Simulation summary

Within LDA, CaSnPbTe3 (Imm2) is found to have an energy of mixing from CaPb2Te3 and CaSn2Te3 in the Immm structure of 0.497 meV/atom.
ScRhCuSi2 (I-4m2) was studied in r²SCAN, where its volume equals 15.0 Å³ per atom.
Hf4GeSi (I422) was studied in LDA, where its formation energy equals -0.76 eV per atom.
Within HSE06, half-Heusler ZrPdSn is found to have a lowest optical phonon at the zone centre (negative if imaginary) of 177.6 cm⁻¹.
Within r²SCAN, HfSeH2 (R3m) (-2.25% biaxial strain in the (0001) plane, other dimensions held) is found to have a calculated smallest direct gap of 0.924 eV.
Mg2LuNbO6 (R3) was studied in PBEsol, where its shear modulus (Hill average) equals 78.30 GPa, its Young's modulus (Hill average) equals 200.3 GPa, its elastic constant C11 equals 274.1 GPa, its elastic constant C12 equals 118.3 GPa and its elastic constant C13 equals 88.40 GPa.
Within r²SCAN, TiCu2Pt2 (I4/mmm) is found to have a lowest optical phonon at the zone centre (negative if imaginary) of 100.6 cm⁻¹.
Mg4Cu3AgSb4 (P-43m) was studied in PBEsol, where its bulk modulus equals 73 GPa.
Within PET-OMat-S (machine-learned potential), PtAuBi3 (P21/m) is found to have a bulk modulus of 44 GPa.
Ga2Al2P3As (P3m1) was studied in HSE06, where its calculated band gap equals 1.93 eV.
Within r²SCAN, MgCdO2 (R3m) is found to have a lowest optical phonon at the zone centre (negative if imaginary) of 89.27 cm⁻¹, a mean lattice thermal conductivity at 300 K of 24.77 W/(m K), a lattice thermal conductivity across the c axis at 300 K of 29.22 W/(m K), a lattice thermal conductivity along the c axis at 300 K of 15.88 W/(m K) and a mean lattice thermal conductivity at 300 K with a single isotope of each element of 26.44 W/(m K).
InB3P4 (Cm) was studied in MACE-MPA-0 (machine-learned potential), where its volume equals 14.5 Å³ per atom.
Within PBEsol, Sr2CuZnN (P4/mmm) is found to have a formation energy of -0.26 eV per atom.
K3InI4 (I4/mmm) was studied in LDA, where its calculated smallest direct gap equals 2.183 eV.
PtNi (R-3m) (+1% biaxial strain in (11-20), no Poisson relaxation) was studied in r²SCAN (remark: without LO-TO splitting), where its highest zone-center phonon frequency equals 216 cm⁻¹.
Al7P2As2Sb3 (I-4m2) was studied in PET-MAD-S 1.6 (machine-learned potential), where its formation energy equals -0.44 eV per atom.
Within OFR2, β-NbNO (+1.5% biaxial strain in (010), no Poisson relaxation) is found to have an energy relative to the unstrained cell of 7.833 meV/atom and a mean in-plane stress, positive in tension of 8.004 GPa.
Within r2SCAN-L, SrNiCuAl (R3m) is found to have a density of states within about 0.2 eV of the Fermi level of 0.552 states/eV per atom and a mean Fermi velocity of 5.515 10⁵ m/s.
Nb5Ru3 (P4/mmm) was studied in MACE-MPA-0 (machine-learned potential), where its volume equals 16.5 Å³ per atom.
GaAlPBi (P3m1) (at the lattice parameters of GaAlPSb) was studied in r2SCAN+rVV10 (remark: doubtful: the gap is so narrow that the bands may be crossed or inverted), where its calculated band gap equals 0.04 eV.
V2MoP3 (R32) was studied in LDA, where its formation energy equals -0.89 eV per atom.
Within rMS-RPBEl, Ba2ZrTaO6 (Fm-3m) is found to have a formation energy of -2.94 eV per atom.
Hf3VP4 (P3m1) was studied in r2SCAN+rVV10, where its volume equals 17.1 Å³ per atom.
PtAlO2 (R-3m) was studied in PBEsol, where its volume equals 10.3 Å³ per atom.
Within PBEsol, Al5PAsSb3 (Imm2) is found to have a formation energy of -0.23 eV per atom.
Within PBEsol, Li2SnSe3 (Imm2) is found to have a transverse speed of sound in a polycrystal of 1.448 km/s and an elastic Debye temperature of 165.9 K.
YGaN2 (I-42d) was studied in mTASK, where its hole mass (harmonic mean over directions) equals 1.165 m_e.
SnHf2SiO8 (Immm) was studied in r²SCAN, where its hole mass (harmonic mean over directions) equals 1.640 m_e.
Bi2CrAlO6 (R3) was studied in r²SCAN, where its formation energy equals -2.05 eV per atom.
Within OFR2, GaAlN2 (Pmmn) (sheared by +1.5% between the [010] and [001] axes) is found to have a calculated smallest direct gap of 2.438 eV.
CoAg5 (P4/mmm) was studied in PBEsol+SOC, where its density of states within about 0.2 eV of the Fermi level equals 0.747 states/eV per atom, its largest spin moment on one atom equals 1.813 μB and its largest orbital moment on one atom, in size equals 0.151 μB.
Within r2SCAN+D3(BJ), Mg2SiO4 (Cmc21) (under 5 GPa) is found to have a static dielectric constant of 13.0. In the lab, Mg2SiO4 (forsterite, Pnma) at ambient pressure shows a static permittivity of 6.2 (298 K).